Calculated properties

Compound & Space group & Method & Result \\
\hline
KSTl & P2₁/m, monoclinic & r2SCAN+rVV10 & bulk elastic modulus 21 GPa \\
AlK₂NaO₃ & Cmme, orthorhombic & r²SCAN & total magnetic moment per atom 0.00 μ_B/atom \\
Ge₆Pt₇Sc₄ & Im3̄m, cubic & r²SCAN & average volume per atom 16.7 Å³/atom \\
In₂MgN₄Sn & I4̄2m, tetragonal & r²SCAN & bulk elastic modulus 136 GPa \\